Simulation summary

compound	symmetry	case	functional	remark	formation energy [eV per atom]
Li2FeO3	Cmc21	-	DFT-PBE	doubtful: it includes the strain energy of another functional's geometry	-1.57
B2NP	P3m1	-	DFT-PBEsol	-	-0.34
Y2Sc3InN6	Cm	-	MACE-MPA-0+D3(BJ) (machine-learned potential)	-	-1.63
barium iron niobate	P4/mmm	Amm2 starting geometry	DFT (LDA)	doubtful: it includes the strain energy of another functional's geometry	-2.97
Mn3Ni5	Im-3m	-	PET-OMat-S (machine-learned potential)	-	-0.03
Ni<sub>2</sub>SiAs	Pmn2<sub>1</sub>	-	DFT (LDA)	-	-0.44
Mg<sub>2</sub>CdZn<sub>2</sub>Se<sub>5</sub>	Imm2	-	DFT-PBEsol	-	-0.86
Ca<sub>2</sub>RuNbO<sub>6</sub>	I4/m	-	DFT-r2SCAN	doubtful: it includes the strain energy of another functional's geometry	-2.61